- Co3Pt2Pd2 (space group I4/mmm, tetragonal): EAM (force field) (remark: doubtful: it relaxed to a cell whose proportions differ from the given one's by over 8%) average volume per atom 13.0 A^3/atom
- Mg2MnSe3 (space group C2/m, monoclinic), biaxial ε_∥ = +1%, (100) plane: DFT-PBEsol (remark: doubtful) average electron effective mass 0.32 m0